Relaxed structures from a DFT study of the aqueous cleavage of the Si-O bond of SiF3-OSiH3 (a cluster model of SiO2) by water; 6 further explicit waters

They can include metastable forms and fragments. Learned potentials proposed many of the starting structures.

The reactants' complex (3 F, 17 H, 8 O and 2 Si atoms, singlet), relaxed in B3LYP-D4 in a continuum of water:
30
pbc="F F F"
F 1.295 -2.765 1.504
Si 0.012 -2.108 0.84
F 0.483 -1.291 -0.429
F -0.821 -3.337 0.268
O -0.887 -1.302 1.858
Si -1.042 -0.413 3.258
O -0.331 -0.353 -3.304
O 1.389 1.349 -1.986
O 1.724 0.218 1.684
O 3.413 0.19 -0.49
O 0.148 2.041 0.286
O -2.351 -0.993 -1.559
O -2.453 1.132 0.145
H 0.024 -0.819 4.2
H -2.373 -0.741 3.812
H -0.953 1.025 2.947
H 0.29 0.283 -2.87
H -0.647 0.104 -4.098
H 0.894 1.678 -1.181
H 1.634 2.142 -2.487
H 2.204 0.469 2.487
H 2.409 0.17 0.972
H 2.759 0.576 -1.121
H 3.586 -0.703 -0.823
H 0.638 1.434 0.887
H -0.78 1.701 0.259
H -1.639 -0.774 -2.213
H -3.159 -1.079 -2.087
H -3.01 1.802 -0.278
H -2.457 0.364 -0.482

The products' complex (3 F, 17 H, 8 O and 2 Si atoms, singlet), relaxed in B3LYP-D4 in a continuum of water:
30
pbc="F F F"
F -2.362 -0.647 -2.99
Si -1.218 -0.32 -1.86
F -2.481 0.113 -0.773
F -0.01 -0.708 -2.99
O 2.529 -0.095 0.328
Si 3.248 1.075 -0.609
O -0.551 2.34 0.751
O 0.58 0.419 1.953
O -3.433 0.052 1.763
O 1.833 -2.39 -0.706
O -1.204 -1.446 1.858
O -0.642 1.249 -1.712
O -0.711 -1.564 -0.881
H 4.638 0.683 -0.952
H 3.251 2.311 0.204
H 2.483 1.29 -1.862
H -1.458 2.49 1.06
H 0.09 1.219 1.502
H 1.356 0.183 1.337
H -0.077 -0.363 1.956
H -3.337 0.906 2.211
H -3.183 0.22 0.831
H 0.882 -2.149 -0.868
H 2.33 -0.995 -0.089
H -2.066 -0.968 1.994
H -1.184 -2.186 2.484
H 0.162 1.427 -2.222
H -0.637 1.998 -0.179
H 2.211 -2.563 -1.582
H -1.04 -1.585 0.044

An intermediate (3 F, 17 H, 8 O and 2 Si atoms, singlet), relaxed in B3LYP-D4 in a continuum of water:
30
pbc="F F F"
F 1.999 -2.389 1.853
Si 1.157 -1.273 0.998
F 2.479 -1.093 -0.041
F -0.148 -1.508 2.113
O 0.197 -1.79 -0.265
Si -1.371 -2.323 -0.355
O -1.662 1.833 -0.798
O 2.49 2.131 -0.084
O -2.312 -0.082 2.962
O -0.967 1.688 1.644
O 1.192 0.339 1.428
O 1.022 -0.906 -2.785
O 0.7 1.696 -2.126
H -1.576 -3.527 0.483
H -1.606 -2.667 -1.776
H -2.318 -1.258 0.051
H -2.189 1.057 -1.046
H -0.824 1.768 -1.33
H 1.918 2.032 -0.884
H 3.384 1.906 -0.383
H -1.642 -0.763 2.742
H -3.13 -0.381 2.535
H -1.291 1.749 0.661
H -1.606 1.078 2.152
H -0.082 1.163 1.605
H 1.795 0.927 0.896
H 1.94 -1.129 -2.998
H 0.865 -1.292 -1.894
H 0.741 2.253 -2.919
H 0.847 0.764 -2.441

An intermediate (3 F, 17 H, 8 O and 2 Si atoms, singlet), relaxed in B3LYP-D4 in a continuum of water:
30
pbc="F F F"
F -0.259 -1.936 -2.807
Si 0.216 -0.639 -1.846
F 1.738 -1.323 -1.594
F 0.774 0.243 -3.172
O -1.328 0.085 -1.831
Si -2.048 1.29 -2.655
O 3.126 0.748 0.544
O -2.495 -0.684 1.003
O 1.461 0.399 2.712
O 1.324 -2.113 1.629
O -0.721 1.372 1.354
O 0.809 0.763 -0.732
O -0.318 -1.585 -0.326
H -2.186 0.978 -4.103
H -1.31 2.575 -2.53
H -3.409 1.481 -2.091
H -3.29 -0.527 0.468
H 3.651 -0.058 0.416
H 0.362 -1.793 0.395
H -2.792 -1.211 1.762
H 0.638 0.828 2.376
H 2.706 0.642 1.428
H 1.427 -1.251 2.102
H 2.214 -2.339 1.315
H -1.47 0.731 1.312
H -1.116 2.254 1.426
H 0.196 1.044 0.005
H 1.522 0.613 3.654
H -1.15 -1.278 0.119
H 1.727 0.692 -0.333

An intermediate (3 F, 17 H, 8 O and 2 Si atoms, singlet), relaxed in B3LYP-D4 in a continuum of water:
30
pbc="F F F"
F 3.527 1.179 1.369
Si 2.089 0.792 0.698
F 1.33 1.928 1.696
F 2.828 -0.431 -0.183
O 1.602 1.57 -0.685
Si 0.863 3.032 -0.967
O -1.718 -0.647 -1.549
O -2.54 0.881 0.582
O 1.089 -0.401 1.406
O -1.04 0.047 2.626
O 0.734 -0.255 -2.639
O -1.574 -2.972 -0.111
O 0.953 -2.811 0.755
H -0.502 3.057 -0.395
H 0.784 3.172 -2.439
H 1.671 4.138 -0.403
H -2.349 -0.65 -2.285
H -0.826 -0.501 -1.962
H -2.25 0.368 -0.211
H -3.484 0.681 0.681
H 0.223 -0.171 1.963
H 1.085 -1.407 1.101
H -0.971 0.765 3.274
H -1.651 0.382 1.909
H 1.197 0.323 -1.997
H 1.252 -1.074 -2.662
H -1.69 -2.141 -0.637
H -2.183 -2.886 0.638
H 0.019 -2.923 0.417
H 1.532 -3.044 0.011

The products' complex (3 F, 17 H, 8 O and 2 Si atoms, singlet), relaxed in B3LYP-D4 in a continuum of water:
30
pbc="F F F"
F -0.172 -2.107 1.038
Si -1.102 -1.203 1.965
F -0.857 -1.732 3.443
F -2.595 -1.605 1.59
O -1.804 -0.558 -1.417
Si -2.935 -1.714 -1.757
O 0.997 2.162 -1.328
O 1.496 1.501 2.993
O -0.802 0.345 1.89
O -1.367 1.754 -0.07
O 0.685 -0.467 -2.329
O 2.803 1.332 0.618
O 2.367 -1.211 -0.359
H -4.195 -1.277 -1.116
H -2.531 -3.039 -1.224
H -3.139 -1.842 -3.224
H 0.926 1.332 -1.847
H -0.884 -0.613 -1.802
H 0.634 1.141 2.692
H 1.304 2.405 3.286
H -1.038 0.977 1.06
H -0.501 2.002 -0.499
H -1.711 1.033 -0.65
H 3.713 1.659 0.688
H 0.927 -0.863 -3.18
H 1.33 -0.823 -1.658
H 1.804 -1.66 0.291
H 2.398 1.449 1.516
H 2.568 -0.331 0.044
H 1.684 1.957 -0.653
